First-principles data

r²SCAN predicts that orthorhombic CrNi5Al6 in Cmmm, no. 65 has a states at the Fermi level of 0.36 per eV per atom. r²SCAN predicts that rhombohedral MnNi4Zn3 in R-3m, no. 166 has a states at the Fermi level of 0.29 per eV per atom. r²SCAN gives orthorhombic CaPdAl in Pbcm, no. 57 a states at the Fermi level of 0.37 per eV per atom. r²SCAN gives tetragonal Sc2Mg2CuAuZn2 in P-4m2, no. 115 a states at the Fermi level of 0.49 per eV per atom. r²SCAN+U gives triclinic Bi25TiO39 in P1, no. 1 a states at the Fermi level of 0.13 per eV per atom. r²SCAN gives HfAu8 in I4/mmm a states at the Fermi level of 0.40 per eV per atom. r²SCAN predicts that monoclinic Ho2Cr2C3 in C2/m, no. 12 has a states at the Fermi level of 0.39 per eV per atom. r²SCAN predicts that Y8Si11 in Imm2 has a states at the Fermi level of 0.38 per eV per atom. r²SCAN gives hexagonal NiCu15 in P-6m2, no. 187 a states at the Fermi level of 0.37 per eV per atom. r²SCAN+rVV10 predicts that rhombohedral In3TeSe3 in R-3, no. 148 has a states at the Fermi level of 0.20 per eV per atom. r²SCAN predicts that orthorhombic Y5ScCu6 in Immm, no. 71 has a states at the Fermi level of 0.54 per eV per atom. r²SCAN+rVV10 gives monoclinic Cs3Ac2PaTe6 in C2/m, no. 12 a states at the Fermi level of 0.50 per eV per atom.